First-principles data

[PBEsol] BaBO3 (space group No. 1): heat of formation = -2.4 eV atom⁻¹
[r2SCAN] La3AlC (space group No. 221): cell volume per atom = 28 Å^3/atom